First-principles data

Within r2SCAN, YCuP (P63/mmc) is found to have a net magnetization of 0.00 μB/atom.

CsKAg2Te2 (#164) was studied in r²SCAN+rVV10, where its ΔH_f equals -0.76 eV atom⁻¹.

Within r²SCAN+rVV10, Cs3AgF6 (#139) is found to have a net magnetization of 0.00 μB/atom.

Ti3Fe4P8 (#164) was studied in r²SCAN+rVV10, where its ΔH_f equals -0.57 eV atom⁻¹.

Within r2SCAN, YPdSb (#186) is found to have a net magnetization of 0.00 μB/atom.

Gd4C2H2Se (#166) was studied in r2SCAN, where its theoretical band-gap energy equals 0.08 eV.

Within r2SCAN, Cs3PdSb (#63) is found to have a ΔH_f of -0.36 eV atom⁻¹.

Within r²SCAN+rVV10, Li2Al2SeSCl4 (#1) is found to have a net magnetization of 0.00 μB/atom.

Within PBEsol, Na4Zr5S11 (#10) is found to have a net magnetization of 0.00 μB/atom.

Within r²SCAN+U, K2Mn3V8O17 (#1) is found to have an atomic volume of 12.4 Å^3/atom.

Within r2SCAN, V3SiB4 (#166) is found to have a maximum local magnetic moment of 0.80 Bohr magnetons, a magnetic polarization J of 0.33 T, an absolute DOS spin polarization at E_F of 8 % and a FM stabilisation energy against the most favourable competing order of 14 meV per magnetic atom.

Within r²SCANh, Li5CuO3 (#44) is found to have a net magnetization of 0.00 μB/atom.